Computed values

Q: What does LDA give for the neutral oxygen self-interstitial in monoclinic barium metatitanate (BaTiO3) (space group Pm, No. 6) ((001) biaxial strain ε = -1%, 30-atom cell, relative to the pure elements) (remark: doubtful: it includes the strain energy of another functional's geometry)?
A: The formation energy is 1.11 eV.

Task: estimate the PW91 result for a neutral vacant lanthanum site in trigonal LaZnKH6 (space group P3m1, No. 156) (supercell size: 54 atoms, reference: pure elements) (remark: doubtful: it includes the strain energy of another functional's geometry).
Answer: formation energy 6.06 eV

Task: estimate the LDA result for neutral hafnium on the germanium site in tetragonal hafnium germanate (HfGeO4) (space group I41/a, No. 88) (supercell size: 24 atoms, reference: pure elements) (remark: doubtful: it includes the strain energy of another functional's geometry).
Answer: formation energy -5.29 eV

Task: estimate the PBEsol result for a neutral vacant tantalum site in hexagonal Nb2TaN3 (space group P-6m2, No. 187) (supercell size: 24 atoms, reference: pure elements).
Answer: formation energy 4.07 eV

Q: What does r2SCAN give for a neutral vacant sulfur site in tetragonal Sc2LaS4I (space group P4/mmm, No. 123) (supercell size: 32 atoms, reference: pure elements)?
A: The formation energy is 3.43 eV.

Q: What does PET-OMat-S (machine-learned potential) give for a neutral vacant sulfur site in zinc-blende ZnS (Zn-rich environment, 32 atoms per supercell)?
A: The formation energy is 2.05 eV.

Task: estimate the LDA result for a neutral S vacancy (site 1 of 4) in GeSb2S4 (space group R3m) (28-atom cell, from the pure elements) (remark: doubtful: it includes the strain energy of another functional's geometry).
Answer: formation energy 2.11 eV

Task: estimate the PBE result for a neutral Pt-on-W antisite (site 2 of 2) in W2IrPt (space group Pmm2) (32-atom cell, from the pure elements).
Answer: formation energy 0.46 eV

Task: estimate the PET-OMat-S (machine-learned potential) result for neutral phosphorus on the arsenic site (site 1 of 2) in orthorhombic ordered AlP0.25As0.75 (space group Pmm2, No. 25) (supercell size: 32 atoms, reference: pure elements).
Answer: formation energy -0.28 eV

Task: estimate the r2SCAN result for neutral selenium on the tin site (next to 4 S and 2 Se) in monoclinic Sn2Zr2S5Se3 (space group Cm, No. 8) (supercell size: 24 atoms, reference: pure elements).
Answer: formation energy 2.16 eV

Task: estimate the PET-MAD-S 1.6 (machine-learned potential) result for a neutral vacant tellurium site (next to 3 Mo) in hexagonal ordered W0.5Mo0.5Te2 (space group P-6m2, No. 187) (supercell size: 24 atoms, reference: pure elements) (remark: doubtful: it includes the strain energy of another functional's geometry).
Answer: formation energy 2.57 eV

Q: What does MACE-MPA-0 (machine-learned potential) give for the neutral aluminum self-interstitial in trigonal GaAl2P3 (space group P3m1, No. 156) (supercell size: 24 atoms, reference: pure elements)?
A: The formation energy is 2.56 eV.

Task: estimate the r2SCAN result for a neutral vacant titanium site (next to 4 C and 2 N) in tetragonal Ti3CN2 (space group I4/mmm, No. 139) (supercell size: 30 atoms, reference: pure elements).
Answer: formation energy 5.92 eV

Q: What does r2SCAN give for a neutral vacant oxygen site (site 2 of 3) in orthorhombic silicon(IV) oxide (SiO2) (space group Imma, No. 74) (O-rich environment, 36 atoms per supercell) (remark: doubtful: it includes the strain energy of another functional's geometry)?
A: The formation energy is 6.14 eV.

Q: What does LDA give for a neutral vacant cobalt site in cubic NiCo3Si8 (space group Pm-3m, No. 221) (supercell size: 24 atoms, reference: pure elements)?
A: The formation energy is 3.12 eV.

Q: What does r2SCAN+rVV10 give for the neutral sodium self-interstitial in trigonal PtNa2C2 (space group P-3m1, No. 164) (supercell size: 30 atoms, reference: pure elements) (remark: doubtful)?
A: The formation energy is -0.29 eV.